Within r2SCAN meta-GGA, the (111) surface of BaPd7ClF15 in Pm (remark: perhaps lowered by a distortion) is found to have an E_surf of 0.58 J/m2.
The (0001) surface of Ti4Mn2CoSn in R-3m was studied in r2SCAN meta-GGA, where its E_surf equals 1.69 J/m2.
the Ta4Co6Rh5Ir(211) surface in I-4m2, No. 119 was studied in r2SCAN meta-GGA, where its E_surf equals 2.76 J/m2.
The (101) surface of Ti3Os5Ge2 in I4/m was studied in r2SCAN meta-GGA, where its E_surf equals 2.81 J/m2.
the Ba3SrAg8Si4S16(001) surface in F222, No. 22 was studied in r2SCAN+rVV10, where its E_surf equals 0.53 J/m2.
Within r2SCAN+rVV10, the NaBeSb(0001) surface in P63/mmc, No. 194 is found to have an E_surf of 0.54 J/m2.
the half-Heusler ScNiSb(100) surface (no spin) was studied in r2SCAN+rVV10, where its E_surf equals 1.77 J/m2.
the Li4Cu2SbAsS8(010) surface in Cm, No. 8 was studied in r2SCAN meta-GGA, where its E_surf equals 0.31 J/m2.
The (0001) surface of 2H-VSe2 in P63/mmc was studied in r2SCAN+rVV10, where its E_surf equals 0.18 J/m2.
the Lu2RuAl(100) surface in Fm-3m, No. 225 was studied in r2SCAN meta-GGA, where its E_surf equals 1.47 J/m2.
the ReOsSi2P(021) surface in Pbcn, No. 60 was studied in r2SCAN meta-GGA, where its E_surf equals 2.05 J/m2.
the ZrTiTc(11-20) surface in P3m1, No. 156 was studied in DFT (PBEsol), where its E_surf equals 2.17 J/m2.
The (10-11) surface of CdScHf2N2 in P63/mmc was studied in r2SCAN meta-GGA, where its E_surf equals 1.74 J/m2.
Within r2SCAN+rVV10, the Li2InGaTe4(102) surface in I-4, No. 82 is found to have an E_surf of 0.46 J/m2.
the Sr2ZnWO6(011) surface in P21/c, No. 14 was studied in r2SCAN meta-GGA (remark: perhaps lowered by a distortion), where its E_surf equals 1.05 J/m2.
Within r2SCAN meta-GGA, the Zr6AgAu2(133) surface in Fmmm, No. 69 is found to have an E_surf of 1.59 J/m2.